Computed values

compound & space group & method & result \\
\hline
Cs$_2$O$_5$Os & Fmm2 & r2SCAN+rVV10 & average volume per atom 23.0 Å^3/atom \\
Sc4MgIr3 & R-3m & r2SCAN & lightness in the CIE L*a*b* color space 77; CIELAB a* (+ red, − green) 2; CIELAB b* 18; C* (CIELAB color) 18 \\
Rb4H2BrCl & P2/m & r2SCAN+rVV10 & ΔH$_f$ -1.19 eV/atom \\
V2MoPt & P4/mmm & r2SCAN & 3d orbital population per V atom (occupied states) 3.8; band center ε_3d − E$_F$ of occupied V states -2.15 eV; 4d orbital population per Mo atom (occupied states) 5.4; band center ε_4d − E$_F$ of occupied Mo states -2.57 eV; 5d orbital population per Pt atom (occupied states) 8.9; band center ε_5d − E$_F$ of occupied Pt states -4.23 eV \\
Dy$_2$RhSi$_3$ & P6$_3$/mmc & r2SCAN & mean Dy Bader volume 16.2 Å³; mean Rh Bader volume 22.7 Å³; mean Si Bader volume 19.4 Å³ \\
AuSeTe & P2/c & r2SCAN+rVV10 & unscreened free-electron (Drude) plasma energy 1.54 eV; minimum principal-axis bare plasma energy ħω_p,min 1.31 eV; lowest plasmon energy 17.57 eV; −ε′/ε″ (633 nm) 0.24; total solar absorptance of an opaque surface 39 %; daylight transmittance of a 10 nm film 20 % \\
AsSbTe$_3$ & C2/m & r2SCAN+rVV10 & mean atoms-in-molecules (AIM) charge on Sb 0.62 e; mean atoms-in-molecules (AIM) charge on As 0.12 e; mean atoms-in-molecules (AIM) charge on Te -0.25 e \\
Al$_4$IrPdY$_2$ & Amm2 & r2SCAN & real part of the dielectric constant at a wavelength of 633 nm -3.2; absorptive part ε$_2$ of the complex permittivity for 633 nm light 19 \\
InPt$_8$Sr$_3$ & R3m & r2SCAN & B$_0$ 138 GPa \\
CPSc$_3$ & Cmcm & r2SCAN & Sc–C nearest-neighbor distance 2.26 Å; Sc–P nearest-neighbor distance 2.65 Å \\
I$_4$TlV & P$\bar{1}$ & r2SCAN+U+rVV10 & centroid of the occupied I 5p PDOS (E$_{VBM}$ = 0) -2.32 eV \\
Pt$_2$Rh$_6$W & C2/m & r2SCAN & plasma energy 4.35 eV; RMS Fermi velocity 3.28 ×10⁵ m/s; product of electrical resistivity ρ and carrier mean free path λ 9.54 ×10⁻¹⁶ Ω m²; ħω_p,min 4.23 eV; largest intraband plasma frequency 4.52 eV; ρλ product along the best axis 8.98 ×10⁻¹⁶ Ω m² \\